DFT results

Within PET-OMAD-S (machine-learned potential), orthorhombic Hf2ZrCN2 (Imm2, no. 44) is found to have a bulk modulus of 242 GPa.
Within PET-MAD-S 1.6 (machine-learned potential), L12 PdCu3 (Pm-3m, no. 221) (-4.5% biaxial strain in the (001) plane) is found to have an energy relative to the unstrained cell of 33.58 meV/atom and a mean in-plane stress, positive in tension of -11.11 GPa.